Simulation summary

H₃O⁺-assisted cleavage of the Si–N bond by HF in water for the Si(OH)₃-NHBH₂ cluster model of SiBN, explicit solvation by 3 extra waters, 1 molar etchant in preassociated form, associative channel | LC-ωPBE-D3(BJ)/SMD//B3LYP-D4 (remark: this method missed its lab check; the change with temperature is unreliable; ωB97M-V's Si-N barriers are far below those from measured etch rates) | per-bond log10 TST rate (rate in s⁻¹) for 1 M preassociated etchant at T = 80 °C: 1.4
the aqueous cleavage of the Si-Si bond of Si(OH)3-SiH2OH (a cluster model of silicon) by HF2⁻, 3 further explicit waters, etchant at 1 mol/L, associative path | PBE0-D3(BJ)/SMD//B3LYP-D4 (remark: this method missed its lab check; the change with temperature is unreliable) | log₁₀(k_TST/s⁻¹) per bond (80 °C, [etchant] = 1 M): 1.4
aqueous SiF₃-CH₂SiH₃ + OH⁻ reaction (Si-C bond broken, SiC or SiCO cluster model), associative attack at 1 molar etchant, with 3 more water molecules included explicitly | PBE0-D3(BJ)/SMD//B3LYP-D4 (remark: this method missed its lab check; the change with temperature is unreliable) | log₁₀(k_TST/s⁻¹) per bond (80 °C, [etchant] = 1 M): -7.0
hydrolytic cleavage of the silicon–nitrogen bond of the SiCN model compound Si(OH)₃-N(CH₃)₂ by H2O in an aqueous medium, microsolvated by 3 additional waters, in pure water, associative channel | LC-ωPBE-D3(BJ)/SMD//B3LYP-D4 (remark: this method missed its lab check; the change with temperature is unreliable; ωB97M-V's Si-N barriers are far below those from measured etch rates) | log10 of the Eyring rate constant per bond (s⁻¹) in pure water at 80 °C: 3.9 | log10 of the Eyring rate constant per bond (s⁻¹) in pure water at 160 °C: 3.8